{"formula": "ZnSnAsP", "sg": "#24", "xc": "r2SCAN", "remark": "signs depend on the cell's orientation", "piezoelectric charge constant (d14) [pC/N]": -1.3, "piezoelectric charge constant (d25) [pC/N]": -1.4, "piezoelectric charge constant (d36) [pC/N]": -0.9}
{"formula": "Ag₃FeF₈", "sg": "#1", "xc": "PBEsol+U", "remark": "signs depend on the cell's orientation", "piezoelectric charge constant (d21) [pC/N]": 5.5, "piezoelectric charge constant (d22) [pC/N]": -5.2, "piezoelectric charge constant (d23) [pC/N]": 0.3, "piezoelectric charge constant (d24) [pC/N]": -4.7, "piezoelectric charge constant (d25) [pC/N]": 3.7, "piezoelectric charge constant (d26) [pC/N]": -1.9}
{"formula": "ZnInAlTe3Se", "sg": "P1", "xc": "r2SCAN+rVV10 and r2SCAN", "remark": "signs depend on the cell's orientation", "piezoelectric charge constant (d11) [pC/N]": -0.9, "piezoelectric charge constant (d12) [pC/N]": 0.6, "piezoelectric charge constant (d13) [pC/N]": 0.6, "piezoelectric charge constant (d14) [pC/N]": -4.4, "piezoelectric charge constant (d15) [pC/N]": 1.7, "piezoelectric charge constant (d16) [pC/N]": -0.2}
{"formula": "Ga₂AlAsSe₃", "sg": "#8", "xc": "r2SCAN+rVV10 and r2SCAN", "remark": "signs depend on the cell's orientation", "piezoelectric charge constant (d11) [pC/N]": 1.6, "piezoelectric charge constant (d12) [pC/N]": 0.5, "piezoelectric charge constant (d13) [pC/N]": -0.2, "piezoelectric charge constant (d15) [pC/N]": 4.0, "piezoelectric charge constant (d24) [pC/N]": 3.1, "piezoelectric charge constant (d26) [pC/N]": 4.8}
{"formula": "ZnInAlS₄", "sg": "#82", "xc": "r2SCAN", "remark": "signs depend on the cell's orientation", "piezoelectric charge constant (d14) [pC/N]": 5.9, "piezoelectric charge constant (d15) [pC/N]": 2.1, "piezoelectric charge constant (d31) [pC/N]": 1.8, "piezoelectric charge constant (d36) [pC/N]": 7.8}
{"formula": "europium(II) tetraborate (EuB₄O₇)", "sg": "#31", "xc": "r2SCAN and HSE06", "remark": "signs depend on the cell's orientation", "piezoelectric charge constant (d15) [pC/N]": -2.6, "piezoelectric charge constant (d24) [pC/N]": -0.9, "piezoelectric charge constant (d31) [pC/N]": -2.0, "piezoelectric charge constant (d32) [pC/N]": -1.2, "piezoelectric charge constant (d33) [pC/N]": 0.4}
{"formula": "HfZrGe2O8", "sg": "I-4m2", "xc": "r2SCAN", "remark": "signs depend on the cell's orientation", "piezoelectric charge constant (d15) [pC/N]": 0.4, "piezoelectric charge constant (d31) [pC/N]": 0.0}
{"formula": "MnCr2GeSe6", "sg": "R3", "xc": "r2SCAN+U and HSE06", "remark": "signs depend on the cell's orientation", "piezoelectric charge constant (d11) [pC/N]": -2.7, "piezoelectric charge constant (d14) [pC/N]": -2.4, "piezoelectric charge constant (d15) [pC/N]": -4.1, "piezoelectric charge constant (d22) [pC/N]": -1.4, "piezoelectric charge constant (d31) [pC/N]": 0.3, "piezoelectric charge constant (d33) [pC/N]": 0.1}
{"formula": "CaLaCrSnO₆", "sg": "#7", "xc": "r2SCAN+U and HSE06", "remark": "signs depend on the cell's orientation", "piezoelectric charge constant (d11) [pC/N]": 1.0, "piezoelectric charge constant (d12) [pC/N]": -0.7, "piezoelectric charge constant (d13) [pC/N]": -0.6, "piezoelectric charge constant (d15) [pC/N]": 0.0, "piezoelectric charge constant (d24) [pC/N]": 0.2, "piezoelectric charge constant (d26) [pC/N]": -0.6}
{"formula": "ZnIn₂SnO₆", "sg": "#146", "xc": "r2SCAN", "remark": "signs depend on the cell's orientation", "piezoelectric charge constant (d11) [pC/N]": -1.5, "piezoelectric charge constant (d14) [pC/N]": 4.1, "piezoelectric charge constant (d15) [pC/N]": -5.3, "piezoelectric charge constant (d22) [pC/N]": -0.8, "piezoelectric charge constant (d31) [pC/N]": -0.5, "piezoelectric charge constant (d33) [pC/N]": -5.1}
{"formula": "BaAl₂GeS₆", "sg": "#1", "xc": "r2SCAN", "remark": "signs depend on the cell's orientation", "piezoelectric charge constant (d21) [pC/N]": -2.9, "piezoelectric charge constant (d22) [pC/N]": 3.5, "piezoelectric charge constant (d23) [pC/N]": 0.5, "piezoelectric charge constant (d24) [pC/N]": -0.9, "piezoelectric charge constant (d25) [pC/N]": 16.1, "piezoelectric charge constant (d26) [pC/N]": 2.4}
{"formula": "Ti₅O₉", "sg": "#1", "xc": "r2SCAN+U and HSE06", "remark": "signs depend on the cell's orientation", "piezoelectric charge constant (d11) [pC/N]": -0.4, "piezoelectric charge constant (d12) [pC/N]": -2.8, "piezoelectric charge constant (d13) [pC/N]": 2.1, "piezoelectric charge constant (d14) [pC/N]": -0.5, "piezoelectric charge constant (d15) [pC/N]": -8.8, "piezoelectric charge constant (d16) [pC/N]": -6.8}
{"formula": "ZnAlPSe", "sg": "#160", "xc": "r2SCAN", "remark": "signs depend on the cell's orientation", "piezoelectric charge constant (d15) [pC/N]": 1.2, "piezoelectric charge constant (d22) [pC/N]": -0.1, "piezoelectric charge constant (d31) [pC/N]": 0.0, "piezoelectric charge constant (d33) [pC/N]": 0.9}
{"formula": "BaCuF₄", "sg": "#36", "xc": "r2SCAN and HSE06", "remark": "signs depend on the cell's orientation", "piezoelectric charge constant (d15) [pC/N]": 1.0, "piezoelectric charge constant (d24) [pC/N]": 22.8, "piezoelectric charge constant (d31) [pC/N]": 2.4, "piezoelectric charge constant (d32) [pC/N]": 1.7, "piezoelectric charge constant (d33) [pC/N]": -6.9}
{"formula": "Li3TaO4", "sg": "Pmn21", "xc": "r2SCAN", "remark": "signs depend on the cell's orientation", "piezoelectric charge constant (d15) [pC/N]": -3.2, "piezoelectric charge constant (d24) [pC/N]": -4.1, "piezoelectric charge constant (d31) [pC/N]": -15.0, "piezoelectric charge constant (d32) [pC/N]": -14.7, "piezoelectric charge constant (d33) [pC/N]": 43.9}
{"formula": "Ga2Te3", "sg": "Cc", "xc": "r2SCAN+rVV10 and r2SCAN", "remark": "signs depend on the cell's orientation", "piezoelectric charge constant (d11) [pC/N]": -3.1, "piezoelectric charge constant (d12) [pC/N]": 2.0, "piezoelectric charge constant (d13) [pC/N]": 0.1, "piezoelectric charge constant (d15) [pC/N]": -1.2, "piezoelectric charge constant (d24) [pC/N]": 5.2, "piezoelectric charge constant (d26) [pC/N]": 2.6}
{"formula": "rubidium hexafluorotitanate (Rb₂TiF₆)", "sg": "#186", "xc": "r2SCAN", "remark": "signs depend on the cell's orientation", "piezoelectric charge constant (d15) [pC/N]": -1.3, "piezoelectric charge constant (d31) [pC/N]": 0.9, "piezoelectric charge constant (d33) [pC/N]": 2.2}
{"formula": "Ti₂O₂F₃", "sg": "#9", "xc": "r2SCAN+U and HSE06", "remark": "signs depend on the cell's orientation", "piezoelectric charge constant (d11) [pC/N]": 0.6, "piezoelectric charge constant (d12) [pC/N]": 0.4, "piezoelectric charge constant (d13) [pC/N]": -1.4, "piezoelectric charge constant (d15) [pC/N]": -7.9, "piezoelectric charge constant (d24) [pC/N]": -6.1, "piezoelectric charge constant (d26) [pC/N]": 7.3}
{"formula": "Pr(HCO2)3", "sg": "R3m", "xc": "r2SCAN", "remark": "signs depend on the cell's orientation", "piezoelectric charge constant (d15) [pC/N]": -8.0, "piezoelectric charge constant (d22) [pC/N]": 4.4, "piezoelectric charge constant (d31) [pC/N]": 0.4, "piezoelectric charge constant (d33) [pC/N]": -3.2}
{"formula": "langasite-type Ba₃Ga₂Ge₄O₁₄", "xc": "r2SCAN", "remark": "signs depend on the cell's orientation", "piezoelectric charge constant (d11) [pC/N]": -4.1, "piezoelectric charge constant (d14) [pC/N]": -1.9}
{"formula": "CdBeS₂", "sg": "#122", "xc": "r2SCAN", "remark": "signs depend on the cell's orientation", "piezoelectric charge constant (d14) [pC/N]": 3.6, "piezoelectric charge constant (d36) [pC/N]": 3.8}
{"formula": "BiAlO3", "sg": "Pmc21", "xc": "r2SCAN", "remark": "signs depend on the cell's orientation", "piezoelectric charge constant (d15) [pC/N]": 50.4, "piezoelectric charge constant (d24) [pC/N]": 60.2, "piezoelectric charge constant (d31) [pC/N]": -10.4, "piezoelectric charge constant (d32) [pC/N]": 18.0, "piezoelectric charge constant (d33) [pC/N]": 24.8}
{"formula": "Sr₂Al₂GeO₇", "sg": "#4", "xc": "r2SCAN", "remark": "signs depend on the cell's orientation", "piezoelectric charge constant (d34) [pC/N]": -0.1, "piezoelectric charge constant (d36) [pC/N]": 7.1}
{"formula": "tantala (Ta₂O₅)", "sg": "#8", "xc": "r2SCAN", "remark": "signs depend on the cell's orientation", "piezoelectric charge constant (d31) [pC/N]": -2.2, "piezoelectric charge constant (d32) [pC/N]": 6.3, "piezoelectric charge constant (d33) [pC/N]": -5.4, "piezoelectric charge constant (d35) [pC/N]": -0.8}